Task: estimate the r2SCAN ΔSCF on r2SCAN+rVV10 geometries result for a Zn atom (bonded to 3 O of the surface) of the adsorbed product of the step ZnEt* → Zn* + Et* (earlier: ZnEt2 dissociates at its bond to Et) on bare monoclinic ZrO2(-111) (coverage 0.75 per nm²) (remark: not checked against measurements; the product may have lower forms).
Answer: initial-state part of the Zn 2p3/2 shift (relative to Zn bonded to 2 C in gaseous ZnEt2) 0.61 eV